DFT (r2SCAN) predicts that RbBr2 (C2/m) has a V/N of 40.6 Å³ per atom.

DFT (r2SCAN) gives Ti2WC2Si (P63mc) a V/N of 11.9 Å³ per atom.

DFT (r2SCAN) predicts that Ga4AlP2As3 (R3m) (+3% biaxial strain in the (0001) plane) has a V/N of 22.8 Å³ per atom.

SevenNet-0 (machine-learned potential) gives CeIrSi3 (I4mm) a V/N of 17.6 Å³ per atom.

rMS-RPBEl gives AuSbAs (P3m1) a V/N of 21.7 Å³ per atom.

hybrid DFT (HSE06) gives Mn2FeNi (Pmm2) (at 6 GPa) a V/N of 9.8 Å³ per atom.

vdW-DF-cx gives AuSnSb (P3m1) a V/N of 25.0 Å³ per atom.

DFT-PBEsol predicts that Ti2TaCN2 (Imm2) has a V/N of 9.9 Å³ per atom.

r2SCAN+rVV10 predicts that ZnBeSi2As4 (I-4) has a V/N of 20.0 Å³ per atom.

r2SCAN+D3(BJ) predicts that InGa5P3Sb3 (P3m1) has a V/N of 25.0 Å³ per atom.

PBEsol+D3(BJ)-ATM gives ScInS2 (P63/mmc) (-4.5% biaxial strain in the (0001) plane) a V/N of 19.2 Å³ per atom.

DFT-PBEsol predicts that ordered Mg0.5Zn0.5Se (R3m) (+3% biaxial strain in the (0001) plane) has a V/N of 25.1 Å³ per atom.